Formula & Case & Theory & Remark & Workfunction [eV] \\
\hline
HfSnSe₄ & free-standing 2D crystal & PBEsol & - & 5.8 \\
Ta₂PdS₆ & free-standing 2D crystal & LDA & - & 5.8 \\
WTaS2Te2 & sheet & PBEsol & doubtful & 4.8 \\
Mn2S2Se & sheet & PBE & - & 5.5 \\
AlTaSe₂Te₂ & free-standing 2D crystal & optB88-vdW & doubtful & 5.0 \\
WTe₂ (tungsten(IV) telluride) & free-standing 2D crystal, +0.75% biaxial strain in its plane & PBE & - & 4.5 \\
Sn2Se3Te & sheet, on the lattice of Pt2Se3Te & vdW-DF2 & doubtful & 5.3 \\
Cu₂Ga₂SeSTe₂ & free-standing 2D crystal & PBEsol & doubtful & 4.6 \\
CuSnO₂ & free-standing 2D crystal, +0.75% biaxial strain in its plane & PBEsol & doubtful & 5.3 \\
ReTe₂ (rhenium ditelluride) & free-standing 2D crystal & PBE & - & 3.6 \\
VCl₃ (vanadium trichloride) & free-standing 2D crystal & LDA+U & not the ground state & 6.4 \\
WTaTe₄ & free-standing 2D crystal, +1.5% biaxial strain in its plane & RPBE & - & 4.8 \\
Sc₄COCl₄ & free-standing 2D crystal, +3% biaxial strain in its plane & PBE & - & 4.3 \\
W₂Mo₂STe₇ & free-standing 2D crystal, +0.75% biaxial strain in its plane & PBE+D3(BJ) & doubtful & 4.4 \\
TiSnTaS₆ & free-standing 2D crystal & LDA & doubtful & 5.8 \\
NbMoS₄ & free-standing 2D crystal & LDA & - & 6.2 \\